Simulation summary

MgZnO₂ (R3̄m) (biaxial ε∥ = -1.5%, (0001) plane) was studied in SevenNet-0 (machine-learned potential), where its strain energy equals 4.338 meV atom⁻¹ and its average in-plane stress (σxx + σyy)/2 (tensile > 0) equals -4.771 GPa.
Within MACE-MPA-0+D3(BJ) (machine-learned potential), Zn₂SnSiO₆ (R3) (biaxial ε∥ = +1%, (0001) plane) is found to have a strain energy of 2.597 meV atom⁻¹ and an average in-plane stress (σxx + σyy)/2 (tensile > 0) of 3.957 GPa.